α-cristobalite SiO2(101) with 4.9 single silanols per nm², band of the rock of CH3 bonded to Si (mixed with the antisymmetric Si-C stretch of CH3 bonded to Si; the 2nd highest in wavenumber of 3 such; 2 modes per cell) at the reacting site before the step O-SiMe3* + MoO2Cl2 → O-MoO2Cl* + SiMe3Cl (earlier: SiMe3(NMe2) binds at O-H and loses NMe2 as HNMe2), 1.6 nm² cell by r2SCAN+rVV10 (remark: such values missed their lab check in r2SCAN+rVV10) → lowest harmonic frequency in the band 758 cm⁻¹, maximum harmonic wavenumber among the band's modes 768 cm⁻¹
In-Zn-O in the amorphous phase (In:Zn at. ratio 5:1), In atom (neighbours O at 2.14, 2.15, 2.20, 2.33 and 2.41 Å; H at 1.77 Å; nearest metal Zn at 3.06 Å; 1.77 Å from the defect) at interstitial H (charge -1; as H on metal; nearest metals In at 1.8 Å, In at 1.9 Å, In at 3.0 Å, In at 3.5 Å and Zn at 3.6 Å) by r2SCAN ΔSCF (remark: not checked against measurements; a learned potential made the glass; usually not the lowest form at this charge; without the cell's charged background, about 0.2 eV higher per unit of positive charge) → In 3d chemical shift in binding energy, referenced to the average of all In sites in the defect-free film 0.16 eV
Si2Cl6* on bixbyite Y2O3(111) fluorinated with 3.1 bridging F per nm², molecularly adsorbed at 0.52 per nm² by r2SCAN+rVV10 (remark: not checked against measurements; at best metastable, as a reacted form is lower in r2SCAN+rVV10) → E_ads (negative for stable adsorption) -2.39 eV
Ni impurity at the fcc Rh Σ9 (114)[1-10] symmetric tilt GB, substitutional solute on the Rh site, 0.82 atoms nm⁻² by GGA-PBEsol (remark: the functionals differ on the solute's moment) → magnetic moment at the Ni solute site 0.00 μ_B
InGaZnO4 with an amorphous structure, O atom (bonded to 2 In and 1 Ga; 2.98 Å from the defect) at an O vacancy with one H 2.6 Å away (charge -1; as H on metal; the missing O was bonded to 1 In, 1 Ga and 1 Zn; the metals nearest to the vacant site are In at 1.5 Å, Ga at 1.6 Å, Ga at 2.6 Å, Ga at 3.5 Å and Ga at 3.6 Å) by r²SCAN (remark: such values missed their lab check; a learned potential made the glass; the structure isn't a minimum in HSE06; metals trap two of the electrons, and in HSE06 such forms are almost never as stable as charge +1) → ¹⁷O C_Q 5.67 MHz, electric-field-gradient (EFG) asymmetry η 0.43
formation of MoH(C6H6)Cl(CO)2 from Mo(C6H6)(CO)2 and HCl by gas-phase oxidative addition by PBE0-D3(BJ)//ωB97X-D3(BJ) (remark: the same calculation in ωB97M-V missed its lab check on transition metals' reaction enthalpies; the path may end in a higher isomer of the product) → ΔH of reaction at 298 K -147.5 kJ mol⁻¹
AlN (aluminium nitride), (C_N–Hf_Al) defect complex, minimum-energy configuration at every charge state by r²SCAN (remark: not checked against measurements) → algebraically smallest eigenvalue of P_ij, the elastic dipole tensor, in the 0 charge state (positive if the crystal expands) 8.7 eV, intermediate eigenvalue of the elastic dipole tensor in charge state 0 (positive for lattice expansion) 17.8 eV, P_1 in the 0 charge state (elastic dipole principal values ordered P_1 ≥ P_2 ≥ P_3, positive for dilatation of the crystal) 17.8 eV
loss of one H atom from adsorbed (CH3)3CNH2 to the Mo(110) surface, leaving CH3C(CH2)(CH3)NH2* and H*, at a CH2CHCHCH2 precoverage of 1.8 per nm², lateral cell area: 1.12 nm² by RPBE//rev-vdW-DF2 (remark: the layer has a lower arrangement that the search missed) → forward activation barrier from the adsorbed reactant 0.91 eV, transition-state energy relative to that on the clean surface, both referenced to the gas phase 0.42 eV
sublimation Ga2(C7H17N2O)2(Me)4(s) → Ga2(C7H17N2O)2(Me)4(g) (C7H17N2O has SMILES CN(C)CC([O-])CN(C)C), molecular crystal, sp. gr. P-1, primitive cell with 1 formula unit, packing borrowed from the In analogue (hypothetical), fully ordered model of a disordered crystal by rev-vdW-DF2 (remark: this method missed its lab check on differences between like compounds) → ΔZPVE (solid → vapor) -1.6 kJ mol⁻¹
NbC (niobium(IV) carbide) [Fm-3m, no. 225], vacancy-mediated Cd diffusion, substitutional on the Nb site, paired with V_Nb by r²SCAN (remark: not checked against measurements; an upper bound; activation energies built on it missed their lab check) → activation energy for migration in three dimensions 3.62 eV, highest saddle-point energy for solute jumps, relative to the most stable solute–vacancy pair 1.14 eV
IrO2 (iridium dioxide) [P4_2/mnm, no. 136], vacancy-mediated Ca diffusion, substitutional on the Ir site, paired with V_Ir by PBEsol on r2SCAN geometries (remark: not checked against measurements; a structure wasn't relaxed in its final electronic state; activation energies built on it missed their lab check) → activation energy for migration in three dimensions 4.54 eV, highest saddle-point energy for solute jumps, relative to the most stable solute–vacancy pair 1.84 eV
bare Co(0001), surface Co atom (bonded to 9 Co, and to O of the adsorbate; 0.1 Å above the adsorbate-free surface's top heavy atom; one of 2 alike) beside the adsorbed product of the step H2O → OH* + H* (H2O dissociates at a bond to H), coverage 1.19 per nm² by PBEsol ΔSCF on r2SCAN+rVV10 geometries (remark: its calibration, in a metal, may not carry over; the product may have lower forms; about the mean of a spin-split line) → Co 2p3/2 binding energy (referenced to the Fermi level, calibrated to one measured line) 778.20 eV
HfC (hafnium monocarbide) [Fm-3m, no. 225], vacancy-mediated Os diffusion, substitutional on the C site, paired with a C vacancy, chemical potentials limited by the elemental phases or spontaneous vacancy formation, competing compounds neglected by r²SCAN (remark: this method missed its lab check; diffusion in real samples may be far faster) → diffusion activation energy at the equilibrium vacancy concentration under Hf-rich conditions 2.28 eV, diffusion activation energy at the equilibrium vacancy concentration under C-rich conditions 3.72 eV
bare (0001) β-Si3N4, Si atom (bonded to 2 C and 2 N, and to N of the surface) of intact adsorbed SiMe2(NMe2)2, adsorbed at an areal density of 0.67/nm² by r2SCAN ΔSCF on r2SCAN+rVV10 geometries (remark: not checked against measurements; the surface is metastable, as it has a lower form; at best metastable, as a reacted form is lower) → XPS chemical shift of Si 2p3/2 relative to silicon bonded to 2 N and 2 C in gaseous BDMADMS 1.85 eV, initial-state part of the Si 2p3/2 shift (relative to Si bonded to 2 N and 2 C in gaseous SiMe2(NMe2)2) 3.23 eV, final-state (screening) part of the Si 2p3/2 shift (relative to Si bonded to 2 N and 2 C in gaseous SiMe2(NMe2)2) -1.38 eV
gaseous TaF5(CO), name: carbonylpentafluorotantalum by G0W0@ωB97X-D3(BJ)//ωB97X-D3(BJ) (remark: not checked against measurements) → binding energy of occupied level 7 counted down from the HOMO, degenerate levels counted once 17.8 eV, binding energy of occupied level 8 counted down from the HOMO, degenerate levels counted once 18.2 eV, binding energy of occupied level 9 counted down from the HOMO, degenerate levels counted once 18.6 eV, binding energy of occupied level 10 counted down from the HOMO, degenerate levels counted once 21.4 eV, binding energy of occupied level 11 counted down from the HOMO, degenerate levels counted once 36.1 eV, binding energy of occupied level 12 counted down from the HOMO, degenerate levels counted once 37.1 eV
wurtzite ZnO co-doped with Li (25% of cation sites) and Al (25% of cation sites), fully relaxed, one Zn24Li12Al12O48 SQS, lowest unconstrained polarization switching pathway found for 48 f.u. by DFT-LDA (remark: not checked against measurements) → polarization switching barrier 37.2 meV per formula unit